- thulium(III) telluride [Fddd]: DFT-r2SCAN ρ_calc 7.07 g cm⁻³, decomposition energy ΔEd (compound minus competing phases) -85 meV per atom
- MgMnGe [P4/nmm]: DFT-r2SCAN ρ_calc 4.80 g cm⁻³, decomposition energy ΔEd (compound minus competing phases) -36 meV per atom, cohesive energy Ec 3.24 eV per atom, density of states at the Fermi energy 0.29 per eV per atom
- Ag₅Au₃S₄ [P1]: DFT-r2SCAN ρ_calc 7.69 g cm⁻³, decomposition energy ΔEd (compound minus competing phases) 35 meV per atom, cohesive energy Ec 3.14 eV per atom
- Ag4Au3 [Immm]: revTPSS ρ_calc 14.49 g cm⁻³, density of states at the Fermi energy 0.25 per eV per atom
- BiSn₃Te₄ [R3̄m]: r2SCAN+rVV10 ρ_calc 7.01 g cm⁻³, decomposition energy ΔEd (compound minus competing phases) 69 meV per atom, cohesive energy Ec 3.07 eV per atom, density of states at the Fermi energy 0.53 per eV per atom
- Y₂Ru₅Ga₉ [I4/mmm]: DFT-r2SCAN ρ_calc 8.64 g cm⁻³, decomposition energy ΔEd (compound minus competing phases) -31 meV per atom, cohesive energy Ec 4.64 eV per atom, density of states at the Fermi energy 0.19 per eV per atom
- Ho4Ir7Ge6 [Im-3m]: DFT-r2SCAN ρ_calc 14.03 g cm⁻³, decomposition energy ΔEd (compound minus competing phases) -95 meV per atom, density of states at the Fermi energy 0.30 per eV per atom
- sodium magnesium hydride [Pnma]: r2SCAN+rVV10 ρ_calc 1.54 g cm⁻³, decomposition energy ΔEd (compound minus competing phases) -21 meV per atom, cohesive energy Ec 2.30 eV per atom